AlAs, (Be_Al + Be_Al) complex, global-minimum configuration found for each charge state
functional: HSE06
remark: the pair may not be bound; not checked against measurements
relaxation volume (charge -2, Fermi level at the valence band top): -21.2 Å³
relaxation volume (charge -2, Fermi level at the conduction band bottom): -14.3 Å³
slope of the formation energy with tensile biaxial strain in the (001) plane (charge -2, Fermi level at the valence band top): 105 meV/%
slope of the formation energy with tensile strain under uniaxial stress along [110] (charge -2, Fermi level at the valence band top): 51 meV/%

monoclinic HfO2 (space group P21/c, no. 14), (F_O + Lu_Hf) complex, global-minimum configuration found for each charge state
functional: DD-r2SCAN
remark: not checked against measurements
relaxation volume (charge -1, Fermi level at the valence band top): 8.6 Å³
relaxation volume (charge -1, Fermi level at the conduction band bottom): 7.4 Å³

Ag (space group Fm-3m), Pt on Ag's site at the coherent twin boundary on (111)
functional: r2SCAN (VASP)
relaxation volume (far from the fault): -8.4 Å³

BN (space group F-43m), Mg on B's site next to Mg on B's site, in its lowest form at each charge
functional: r2SCAN
remark: not checked against measurements
relaxation volume (charge 0): 20.0 Å³
slope of the formation energy with tensile biaxial strain in the (001) plane (charge 0, minimum over orientations): -820 meV/%
slope of the formation energy with tensile biaxial strain in the (001) plane (charge 0, maximum over orientations): -669 meV/%
slope of the formation energy with tensile strain under uniaxial stress along [110] (charge 0, minimum over orientations): -413 meV/%
slope of the formation energy with tensile strain under uniaxial stress along [110] (charge 0, maximum over orientations): -262 meV/%

GaAs, (Ga_As + Te_As) complex, global-minimum configuration found for each charge state
functional: DD-r2SCAN
remark: the spin is unsure
relaxation volume (charge +1, Fermi level at the valence band top): 20.2 Å³
relaxation volume (charge +1, Fermi level at the conduction band bottom): 38.5 Å³
slope of the formation energy with tensile biaxial strain in the (001) plane (charge +1, Fermi level at the valence band top, minimum over orientations): -122 meV/%
slope of the formation energy with tensile biaxial strain in the (001) plane (charge +1, Fermi level at the valence band top, maximum over orientations): -81 meV/%
slope of the formation energy with tensile strain under uniaxial stress along [110] (charge +1, Fermi level at the valence band top, minimum over orientations): -84 meV/%
slope of the formation energy with tensile strain under uniaxial stress along [110] (charge +1, Fermi level at the valence band top, maximum over orientations): 5 meV/%

HfZrO4 (space group Pc), Al on Zr's site next to F on O's site, an ordered alloy, in its lowest form at each charge
functional: DD-r2SCAN
remark: not checked against measurements
relaxation volume (charge -1, Fermi level at the valence band top): 0.0 Å³
relaxation volume (charge -1, Fermi level at the conduction band bottom): -2.2 Å³

θ-Al2O3 (space group C2/m), Zn on Al's site next to a vacancy of Al, in the lowest form on its migration path
functional: r2SCAN
remark: the pair may not be bound; a rival form or path lies close; an unsure charge correction; not checked against measurements
relaxation volume (charge -4, Fermi level at the valence band top): 6.0 Å³
relaxation volume (charge -4, Fermi level at the conduction band bottom): -22.7 Å³

cubic Y2O3 (space group Ia-3, no. 206), (S_O + Vac_O) complex, ground-state configuration along the migration path
functional: HSE06
remark: a rival form or path lies close; not checked against measurements
relaxation volume (charge +2, Fermi level at the valence band top): 10.9 Å³
relaxation volume (charge +2, Fermi level at the conduction band bottom): 20.1 Å³

wurtzite GaN (space group P63mc), B on Ga's site next to Cd on Ga's site, in its lowest form at each charge
functional: HSE06
remark: not checked against measurements
relaxation volume (charge 0): -4.5 Å³
slope of the formation energy with tensile biaxial strain in the (001) plane (charge 0): 87 meV/%
slope of the formation energy with tensile strain under uniaxial stress along [100] (charge 0, minimum over orientations): 12 meV/%
slope of the formation energy with tensile strain under uniaxial stress along [100] (charge 0, maximum over orientations): 57 meV/%

zinc-blende GaP (space group F-43m), interstitial Sn, in the lowest form on its migration path
functional: PBEsol
remark: a rival form or path lies close; not checked against measurements
relaxation volume (charge +2, Fermi level at the valence band top): 30.5 Å³
relaxation volume (charge +2, Fermi level at the conduction band bottom): 23.7 Å³

anatase TiO2 (space group I41/amd, no. 141), (Al_Ti + Y_Ti) complex, global-minimum configuration found for each charge state
functional: r2SCAN
remark: not checked against measurements
relaxation volume (charge 0): 14.9 Å³
slope of the formation energy with tensile biaxial strain in the (001) plane (charge 0): -6 meV/%
slope of the formation energy with tensile strain under uniaxial stress along [100] (charge 0, minimum over orientations): -43 meV/%
slope of the formation energy with tensile strain under uniaxial stress along [100] (charge 0, maximum over orientations): 39 meV/%

wurtzite AlN (space group P63mc), B on Al's site next to Y on Al's site, in its lowest form at each charge
functional: r2SCAN
remark: not checked against measurements
relaxation volume (charge +1, Fermi level at the valence band top): 8.4 Å³
relaxation volume (charge +1, Fermi level at the conduction band bottom): 15.1 Å³
slope of the formation energy with tensile biaxial strain in the (001) plane (charge +1, Fermi level at the valence band top): -140 meV/%
slope of the formation energy with tensile strain under uniaxial stress along [100] (charge +1, Fermi level at the valence band top, minimum over orientations): -92 meV/%
slope of the formation energy with tensile strain under uniaxial stress along [100] (charge +1, Fermi level at the valence band top, maximum over orientations): 34 meV/%

β-Ga2O3 (space group C2/m, no. 12), (Ca_Ga + F_O) complex, global-minimum configuration found for each charge state
functional: DD-r2SCAN
remark: not checked against measurements
relaxation volume (charge +1, Fermi level at the valence band top): 13.6 Å³
relaxation volume (charge +1, Fermi level at the conduction band bottom): 20.8 Å³

cubic Sc2O3 (space group Ia-3, no. 206), (N_O + N_O) complex, global-minimum configuration found for each charge state
functional: DD-r2SCAN
remark: not checked against measurements
relaxation volume (charge +1, Fermi level at the valence band top): 2.9 Å³
relaxation volume (charge +1, Fermi level at the conduction band bottom): 4.2 Å³

CuAu-I ordered InGaAs2, S_i center, ordered alloy, lowest-energy configuration along the migration path
functional: HSE06
remark: a rival form or path lies close; not checked against measurements
relaxation volume (charge 0): 21.6 Å³

4H-SiC (space group P63mc, no. 186), (Mg_Si + O_C) complex, global-minimum configuration found for each charge state
functional: r2SCAN
remark: not checked against measurements
relaxation volume (charge +1, Fermi level at the valence band top): 4.2 Å³
relaxation volume (charge +1, Fermi level at the conduction band bottom): 4.6 Å³
slope of the formation energy with tensile biaxial strain in the (001) plane (charge +1, Fermi level at the valence band top): -141 meV/%
slope of the formation energy with tensile strain under uniaxial stress along [100] (charge +1, Fermi level at the valence band top, minimum over orientations): -83 meV/%
slope of the formation energy with tensile strain under uniaxial stress along [100] (charge +1, Fermi level at the valence band top, maximum over orientations): -3 meV/%

Si, (S_Si + C_i) complex, global-minimum configuration found for each charge state
functional: DD-r2SCAN
relaxation volume (charge +1, Fermi level at the valence band top): 6.3 Å³
relaxation volume (charge +1, Fermi level at the conduction band bottom): 3.6 Å³
slope of the formation energy with tensile biaxial strain in the (001) plane (charge +1, Fermi level at the valence band top, minimum over orientations): -141 meV/%
slope of the formation energy with tensile biaxial strain in the (001) plane (charge +1, Fermi level at the valence band top, maximum over orientations): 133 meV/%
slope of the formation energy with tensile strain under uniaxial stress along [110] (charge +1, Fermi level at the valence band top, minimum over orientations): -77 meV/%
slope of the formation energy with tensile strain under uniaxial stress along [110] (charge +1, Fermi level at the valence band top, maximum over orientations): 88 meV/%

Co (space group Fm-3m, no. 225), P_i center, ferromagnetic, other low-energy site, P coordinated by 6 Co, host Co relaxed off lattice sites, 1.32 Å from the nearest ideal Co site
functional: RPBE
remark: rough, from a coarse k-mesh
relaxation volume: 15.5 Å³

tetragonal rutile SnO2, (Ga_Sn + In_Sn) complex, global-minimum configuration found for each charge state
functional: DD-r2SCAN
remark: the pair may not be bound; not checked against measurements
relaxation volume (charge -2, Fermi level at the valence band top): 1.1 Å³
relaxation volume (charge -2, Fermi level at the conduction band bottom): -16.1 Å³
slope of the formation energy with tensile biaxial strain in the (001) plane (charge -2, Fermi level at the valence band top): -39 meV/%
slope of the formation energy with tensile strain under uniaxial stress along [100] (charge -2, Fermi level at the valence band top): -8 meV/%

zircon (ZrSiO4), (F_O + Y_Zr) complex, global-minimum configuration found for each charge state
functional: DD-r2SCAN
remark: not checked against measurements
relaxation volume (charge 0): 8.0 Å³
slope of the formation energy with tensile biaxial strain in the (001) plane (charge 0): -142 meV/%
slope of the formation energy with tensile strain under uniaxial stress along [100] (charge 0, minimum over orientations): -82 meV/%
slope of the formation energy with tensile strain under uniaxial stress along [100] (charge 0, maximum over orientations): -53 meV/%

hexagonal close-packed Ti, (Pt_Ti + Vac_Ti) complex, ground-state configuration along the migration path
functional: r2SCAN
remark: a rival form or path lies close; the same calculation in PBEsol missed its lab check
relaxation volume: -10.6 Å³

Ge, (Sn_Ge + Vac_Ge) complex, global-minimum configuration found for each charge state
functional: DD-r2SCAN
relaxation volume (charge -2, Fermi level at the valence band top): -14.1 Å³
relaxation volume (charge -2, Fermi level at the conduction band bottom): -29.6 Å³
slope of the formation energy with tensile biaxial strain in the (001) plane (charge -2, Fermi level at the valence band top): 85 meV/%
slope of the formation energy with tensile strain under uniaxial stress along [110] (charge -2, Fermi level at the valence band top, minimum over orientations): -33 meV/%
slope of the formation energy with tensile strain under uniaxial stress along [110] (charge -2, Fermi level at the valence band top, maximum over orientations): 116 meV/%

wurtzite BeO (space group P63mc), interstitial B, in the lowest form on its migration path
functional: r2SCAN
remark: depends on the cell's size; an unsure charge correction; not checked against measurements
relaxation volume (charge +3, Fermi level at the valence band top): 6.3 Å³
relaxation volume (charge +3, Fermi level at the conduction band bottom): 30.0 Å³

C (space group Fd-3m), Be on C's site next to O on C's site, in its lowest form at each charge
functional: r2SCAN
relaxation volume (charge 0): 4.3 Å³
slope of the formation energy with tensile biaxial strain in the (001) plane (charge 0): -215 meV/%
slope of the formation energy with tensile strain under uniaxial stress along [110] (charge 0, minimum over orientations): -131 meV/%
slope of the formation energy with tensile strain under uniaxial stress along [110] (charge 0, maximum over orientations): -81 meV/%